Simulation summary

the gas-phase ligand exchange TaH3F2 + BH3 → TaH4F + BH2F | ωB97X-D3(BJ) | Ta-F distance (reacting bond in the first reactant) 1.86 Å | Ta-F Mayer bond order (reacting bond in the first reactant) 1.06 | Hirshfeld charge on the Ta in the first reactant 0.73 e | B-H distance (reacting bond in the second reactant) 1.20 Å | B-H Mayer bond order (reacting bond in the second reactant) 0.98 | Hirshfeld charge on the B in the second reactant 0.18 e